First-principles data

We ran DFT-LDA on Al1 Sn3 Ta2 (Fmm2) and found that its DOS within ~0.4 eV of EF is 0.540 states/eV per atom.
We ran DFT-LDA on Au5 Ca1 (F-43m) and found that its DOS within ~0.4 eV of EF is 0.348 states/eV per atom.
When Cu1 Pt4 (I4/m) is calculated with hybrid DFT (HSE06), the DOS within ~0.4 eV of EF is 0.647 states/eV per atom.
We ran vdW-DF-C09 on Fe3 La1 O9 Sr2 (P-3m1) and found that its DOS within ~0.4 eV of EF is 0.328 states/eV per atom, its spin polarisation in the vicinity of the Fermi level is -47.38 % and its largest on-site spin moment is 2.740 μB. When Fe3 La1 O9 Sr2 (phase not stated) is measured, the ordered moment is 2.8 μB (for Fe, Fe5+ site, charge-ordered state, approximate, neutron diffraction).
When Ba1 Rh2 Zn1 (C2/m) is calculated with DFT (PBEsol) (remark: doubtful: it relaxed to a cell whose proportions differ from the given one's by over 8%), the DOS within ~0.4 eV of EF is 0.746 states/eV per atom.
We ran DFT (r2SCAN) on SrLuCo4Ge4 (Cmmm) and found that its DOS within ~0.4 eV of EF is 0.564 states/eV per atom, its maximum zone-centre phonon frequency ω_max of the modelled cell is 300.2 cm^-1 and its mixing energy relative to LuCo2Ge2 and SrCo2Ge2 in the I4/mmm structure is 33.92 meV/atom.
When Ag1 Ga2 Rh3 (P4/mmm) is calculated with optB88-vdW, the DOS within ~0.4 eV of EF is 0.490 states/eV per atom.
We ran vdW-DF2 on Ge1 Ru2 Si1 Sr1 (I4mm) and found that its DOS within ~0.4 eV of EF is 0.489 states/eV per atom and its mixing energy relative to SrRu2Ge2 and SrRu2Si2 in the I4/mmm structure is -2.970 meV/atom.
When Ca1 Ir2 Rh2 Y1 (Imm2) is calculated with DFT-LDA, the DOS within ~0.4 eV of EF is 0.803 states/eV per atom.
When Al3 Cu1 Ni2 (P2/m) is calculated with DFT (r2SCAN), the DOS within ~0.4 eV of EF is 0.293 states/eV per atom.
We ran DFT (PBEsol) on Pd2 V1 Zn1 (Fmmm) and found that its DOS within ~0.4 eV of EF is 0.860 states/eV per atom, its VRH shear modulus G is 70.35 GPa, its polycrystalline Young's modulus (Hill) is 186.6 GPa, its maximum zone-centre phonon frequency ω_max of the modelled cell is 251.5 cm^-1, its largest on-site spin moment is 1.535 μB and its Poisson's ratio (Voigt–Reuss–Hill average) is 0.326.
When Hg2 Mg2 P4 Sr3 (P-3m1) is calculated with OFR2, the DOS within ~0.4 eV of EF is 0.334 states/eV per atom.
We ran SCAN+rVV10 on Al6 As4 Ga1 Sb3 (C2/m) and found that its DOS within ~0.4 eV of EF is 0.334 states/eV per atom.
When Al2 B1 Ga4 Sb7 (R3m) is calculated with MS-B86bl, the DOS within ~0.4 eV of EF is 0.051 states/eV per atom.
We ran hybrid DFT (HSE06) on B2 Ga1 S6 Sr1 (R-3) and found that its DOS within ~0.4 eV of EF is 0.556 states/eV per atom.
We ran HSE03 on Ca6 Cd3 Ga2 Mg1 (I4mm) and found that its DOS within ~0.4 eV of EF is 0.522 states/eV per atom.